Calculated properties

crystal & space group & system & method & remark & result \\
\hline
wurtzite GaN & P63mc & Ca on Ga's site next to a vacancy of N, charge +2, atom: Ga with 3 N at 1.86 to 1.87 Å, 2.4 Å from the defect & PBEsol ΔSCF on r2SCAN geometries & such values missed their lab check, which had only other elements & Ga 2p core-level shift relative to the perfect crystal 1.59 eV \\
surface step CH2C(C)C(CH3)CO* + O* → CHC(C)C(CH3)CO* + OH* on the (10-15) face of ruthenium & - & - & harmonic transition-state theory on RPBE//rev-vdW-DF2 & the barrier may be far too high, as the path may not begin at the reactant's lowest pose & log10 of the site-normalized forward rate constant in s⁻¹ at unit coverages, 200 °C -7.9; log10 of the site-normalized forward rate constant in s⁻¹ at unit coverages, 300 °C -4.3; log10 of the site-normalized forward rate constant in s⁻¹ at unit coverages, 400 °C -1.7; log10 of the reverse rate coefficient in s⁻¹ per surface site at 300 °C, for unit coverages of the reacting species -3.6 \\
TaN(100) (cubic, clean, distorted) & - & C atom (bonded to 3 H and Ga) of intact adsorbed GaMe3, coverage 0.65 per nm² & r2SCAN+rVV10 & the thin slab distorts; the surface is metastable, as it has a lower form & d_C-H 1.09 Å; d_C-Ga 1.98 Å; height above the topmost non-hydrogen atom of the adsorbate-free surface 2.5 Å \\
hafnon (HfSiO4) & - & substitutional Co impurity at the Hf site (CoHf), in its lowest form at each charge & HSE06 & the supercell may bias an open shell's anisotropy; not checked against measurements & lowest eigenvalue of the elastic dipole tensor in charge state -2, with the Fermi level at the VBM (positive for lattice expansion) 2.7 eV; intermediate principal value of the force dipole tensor (elastic dipole, positive for dilation of the crystal) in the -2 charge state, EF at the valence band top 3.8 eV; maximum eigenvalue of the elastic dipole tensor Pij for q = -2 and EF = E_VBM (positive = expansive) 10.2 eV \\
amorphous InGaZnO_x (In/Ga/Zn molar ratio 1/1/2) & - & In atom (bonded to 5 O; 2.60 Å from the defect) at two interstitial H from a split H2 (charge 0; as one H on metal and a hydroxyl; the metals nearest to either H are Zn at 1.6 Å, Zn at 2.5 Å, In at 2.6 Å, In at 2.6 Å and In at 2.8 Å) & LAK on r2SCAN geometries & such values missed their lab check, which had only other elements; a learned potential made the glass & indium-115 quadrupolar coupling C_Q -122 MHz \\
reaction Ir(CH2CHCHCH2)(Cp)* → Ir(CH2CHCHCH2)* + (Cp)* on Ir(100) & - & - & r2SCAN+rVV10//rev-vdW-DF2 & this method puts whole depositions too far uphill & reaction energy at infinite separation of the adsorbed species -4.71 eV \\
atomic F adsorbed on Al-terminated γ-TiAl(110) precovered with 21.2 F per nm² & - & 1.37 nm² cell & rev-vdW-DF2 & this method missed its lab check on clean surfaces; the surface itself rearranges; an adsorbed state may be short-lived; the layer has a lower arrangement that the search missed; may include a further rebuilding of the surface; the layer is metastable & adsorption energy ΔE_ads (exothermic negative) -6.18 eV \\
zinc in place of an zirconium atom in amorphous Ru50Zr50 & - & mean over sites & PBEsol on r2SCAN geometries & the same calculation in r2SCAN missed its lab check; a learned potential made the glass; only 1 site gave a value; sites were chosen for an easy hop of the host's atom & activation energy of the vacancy hop relative to that of Zr itself (difference in barriers minus vacancy binding) 0.01 eV \\
subsurface interstitial O under the Sc-terminated ScSi(010) surface & - & axes c < a < b, 1.7 O atoms/nm², most stable site 2.15 to 4.3 Å deep & r2SCAN+rVV10 on rescaled rev-vdW-DF2 geometries & the same calculation in rev-vdW-DF2 missed its lab check on pure metals; run without spin, though it may be magnetic & oxygen absorption energy from H2O gas with release of H2 gas (positive = endothermic) -1.40 eV; relative energy vs. surface O 0.08 eV \\
rutile GeO2 & P42/mnm & Pt on Ge's site, in its lowest form at each charge & r2SCAN & not checked against measurements & lowest eigenvalue of the elastic dipole tensor in charge state 0 (positive for lattice expansion) 5.7 eV; P2 (q = 0), elastic dipole tensor eigenvalue with P1 ≤ P2 ≤ P3 (positive for expansion) 7.3 eV; largest eigenvalue of the defect force-dipole tensor at charge 0 (positive when the defect expands the lattice) 13.6 eV \\
ordered Hf0.5Zr0.5O2 & Pc, no. 7 & Y–vacancy defect pair (YZr–VO), on the O site with 1 Hf + 2 Zr neighbours at a mean 2.11 Å, net spin 0 μB at charge +1 and 1 μB at charge 0 & r2SCAN & this method missed its lab check & (+/0) CTL above the VBM 3.06 eV; (+/0) CTL below the CBM 1.41 eV \\
cubic diamond (C) & - & Cr at a substitutional site (CrC), charge -1, 1 unpaired electron, no free-carrier scattering & r2SCAN + T-matrix and Boltzmann transport & this method missed its lab check on dopants that give free carriers; leaves out scattering by the defect's spin or reorientation; rough, as its electronic state depends on the k-points & κL at 300 K with 1 × 10¹⁷ defects/cm³ 2320 W m-1 K-1; phonon heat conductivity for 1 × 10¹⁸ defects per cubic centimetre at 300 K 2160 W m-1 K-1; phonon thermal conductivity at 300 K and a defect density of 1 × 10¹⁹ cm⁻³ 1500 W m-1 K-1; lattice thermal conductivity at 300 K for a defect concentration of 1 × 10²⁰ cm⁻³ 575 W m-1 K-1 \\
amorphous In-Ga-Zn oxide (In:Ga:Zn = 5:1:3) & - & O atom (bonded to 2 In and 2 Zn; 3.65 Å from the defect) at interstitial H (charge +1; as a hydroxyl; nearest metals Zn at 2.3 Å, Zn at 2.4 Å, Zn at 2.6 Å, In at 2.8 Å and Zn at 3.0 Å) & r2SCAN & not checked against measurements; a learned potential made the glass; without the cell's charged background, about 0.2 eV higher per unit of positive charge; with the core hole its sign may differ & O 1s binding energy shift in the initial-state approximation, relative to the O mean in the pristine film -0.29 eV; defect-induced initial-state shift in the O 1s binding energy of the same atom 0.16 eV \\
rs-GaN with 16.7 cation% Be and 16.7 cation% Ti & - & stress-free, one quasi-random Ga32Be8Ti8N48 cell & PBEsol & the same calculation in r2SCAN+rVV10 missed its lab check & relative energy with respect to the wurtzite phase 581.0 meV per formula unit \\
zincblende GaAs & F-43m, no. 216 & diffusion of Ga-site Hf via Ga vacancies, path: the lowest for long-range travel, charge -2 & PBEsol & a rival form or path lies close; the same calculation in r2SCAN missed its lab check & lowest principal value of the elastic dipole difference, saddle point minus orientation-averaged ground state (positive = expansive) -3.0 eV; ΔP2 (ΔP1 ≤ ΔP2 ≤ ΔP3), principal values of the saddle-point elastic dipole minus the orientation-averaged ground-state dipole, positive = expansive 0.9 eV; max. principal value of the migration dipole tensor, transition state minus orientational average of the ground state (> 0 for expansion) 4.6 eV \\
amorphous Si3N4 with 4.3 NH2 and 4.3 NH per nm² & - & etch step (*N)2(*NH)SiF + HCl(g) → (*N)(*NH)SiClF + *NH (HCl breaking the Si-N back bond (to *N)), at the Si that starts bonded to F at 1.61, N at 1.70, N at 1.78 and N at 1.82 Å, whose 1.78 Å bond breaks, 1.16 nm² cell & r2SCAN+rVV10 & a proton is already shared or passed in the adsorbed state; one patch of a glass that a learned potential made; one site of one small amorphous model; the saddle covers only part of the step; the surface is metastable, as it has a lower form & zero-point energy correction to the barrier relative to the adsorbed reactant -0.03 eV \\